Calculated properties

1. In3Pt2RhMg3 in P-62m: DFT (r2SCAN) states at the Fermi level 0.36 per eV per atom
2. SrPtGa4 in Cmcm: DFT (r2SCAN) states at the Fermi level 0.28 per eV per atom
3. CrRhSe4 in C2/m: r2SCAN+rVV10 states at the Fermi level 0.58 per eV per atom
4. GaZnZr6 in Pm-3: DFT (r2SCAN) states at the Fermi level 0.38 per eV per atom
5. Ag5Zr3 in P4/mmm: DFT (r2SCAN) states at the Fermi level 0.49 per eV per atom
6. AlRu4Ge3 in P4/mmm: DFT (r2SCAN) states at the Fermi level 0.20 per eV per atom
7. Mn2Au6Al in P42/mnm: DFT (r2SCAN) states at the Fermi level 0.25 per eV per atom
8. AgRh4La6 in Cmcm: DFT (r2SCAN) states at the Fermi level 0.56 per eV per atom
9. AlGa5Rh6 in Immm: DFT (r2SCAN) states at the Fermi level 0.31 per eV per atom
10. Ca2Rh2Tl3 in C2/m: DFT (r2SCAN) states at the Fermi level 0.36 per eV per atom
11. L12 Mn3Rh in Pm-3m: DFT (r2SCAN) states at the Fermi level 0.36 per eV per atom
12. Cu4PtLa in F-43m: DFT (r2SCAN) states at the Fermi level 0.60 per eV per atom
13. ZnCu5 in Amm2: DFT (r2SCAN) states at the Fermi level 0.29 per eV per atom
14. Sn4ZnIr in C2/m: DFT (r2SCAN) states at the Fermi level 0.42 per eV per atom
15. Cr3RhB3 in Cmcm: DFT (r2SCAN) states at the Fermi level 0.32 per eV per atom
16. PtCo2Hf8 in C2/m: DFT (r2SCAN) states at the Fermi level 0.55 per eV per atom